| Compound | Space group | Functional | Magnetic moment per atom [Bohr magnetons per atom] |
|---|---|---|---|
| Li2Pt(OH)6 | R-3 | r2SCAN+rVV10 | 0.0 |
| thallium(I) metavanadate | Pbcm, no. 57 | DFT (PBE) | 0.0 |